Simulation summary

Formula & Space group & Case & Method & Result \\
\hline
Sr$_{5}$In$_{2}$Bi$_{6}$ & Pbam, No. 55 & - & r²SCAN+rVV10 & formation energy per atom -0.86 eV atom⁻¹ \\
ordered GdI$_{0.5}$Cl$_{2.5}$ & Amm2, No. 38 & - & DFT (r2SCAN) & formation energy per atom -2.41 eV atom⁻¹ \\
Ni$_{8}$AlSi$_{2}$ & R$\bar{3}$c, No. 167 & - & DFT (r2SCAN) & modulus of rigidity 53 GPa; Young's modulus E 147 GPa \\
SrDy$_{2}$O$_{4}$ & Fd$\bar{3}$m, No. 227 & - & DFT (r2SCAN) & formation energy per atom -3.62 eV atom⁻¹ \\
ScInTe$_{3}$ & Cmc2$_{1}$, No. 36 & - & r²SCAN+rVV10 & κ$_{ph}$,a (300 K, r2SCAN BTE) 4.12 W/m·K; κ$_{lat}$,b (300 K, BTE, r2SCAN) 0.65 W/m·K; lattice thermal conductivity along the c axis at 300 K (BTE, r2SCAN) 2.94 W/m·K; phonon mean free path at 50% cumulative lattice thermal conductivity at 300 K (BTE, r2SCAN) 52.8 nm; directionally averaged lattice thermal conductivity κ$_{l}$ at 300 K for a monoisotopic composition (Peierls–Boltzmann equation, r2SCAN) 2.60 W/m·K; four-phonon (4ph) share of scattering among the phonons responsible for heat transport at 300 K from the Peierls–Boltzmann equation in r2SCAN 10.7 % \\
Zr4Pd2N & Fd-3m & wavelength: 633, thickness: 10 & DFT (r2SCAN) & smallest principal plasma frequency ħω_p 2.05 eV; ω$_{p}$,mid/ω$_{p}$,max (principal values) 1; reflectance at 633 nm 52 %; −ε$_{1}$/ε$_{2}$ at 633 nm 0.07; L* value 72; redness (a*) 8 \\
TiB (titanium monoboride) & Cmcm, No. 63 & - & DFT (r2SCAN) & net magnetization 0.00 μB/atom \\
Ta$_{3}$GaSi & Cmmm, No. 65 & - & the Boltzmann equation for a metal (r²SCAN, scaled by Ziman's formula, with PBEsol's spin-orbit correction) & electrical resistivity due to phonon scattering at 77 K in the Ziman approximation, using r2SCAN with any correction for spin-orbit interaction 7.01 micro-ohm cm \\
Fe$_{2}$Ir (1 0 1) surface & I4/mmm, No. 139 & - & DFT (r2SCAN) & specific surface energy 2.66 J/m2 \\
SnNbO$_{4}$ (0 0 1) surface & Cm, No. 8 & - & DFT (r2SCAN) & specific surface energy 0.71 J/m2 \\
VFe$_{6}$Ge & P4/mmm, No. 123 & - & DFT (r2SCAN) & net magnetization 1.58 μB/atom \\
ordered Mg$_{0.5}$Cd$_{0.5}$SiP$_{2}$ & I$\bar{4}$, No. 82 & - & hybrid DFT (HSE06) & hole Fermi surface complexity factor (HSE06) 1.0; smallest eigenvalue of the HSE06 hole effective mass tensor 0.47 m_0; largest principal hole effective mass (HSE06) 0.65 m_0; min[E$_{VB1}$(k) − E$_{VB2}$(k)] for the top two valence bands near the VBM (HSE06) 0.16 eV; assured p-type complexity factor at the HSE06 level 1.0; assured hole density-of-states effective mass (HSE06) 0.55 m_0 \\